Y2MgPd2 [P4/mbm]
functional: r²SCAN
colour CIELAB (L*): 78
colour CIELAB (a*): 0.00
colour CIELAB (b*): 6
colour CIELAB (C*): 6

WMnIr<sub>2</sub> [P4/mmm, No. 123]
functional: r²SCAN
states at Fermi level with spin-orbit coupling: 0.57 per eV per atom
cohesive energy with spin-orbit coupling: 6.17 eV/atom

MgInMoF<sub>6</sub> [P-31c, No. 163]
functional: r2SCAN+U
formation energy: -2.88 eV per atom

K2PaNbO6 [P4mm]
functional: r2SCAN shifted to the HSE06 gap
onset of direct absorption at 1 per μm: 4.45 eV
calculated onset above band gap: 0.09 eV
onset of direct absorption at 10 per μm: 5.19 eV
direct absorption at 589 nm: 0.00 per μm
efficiency of an ideal solar cell 0.5 μm thick by direct absorption: 0.0 %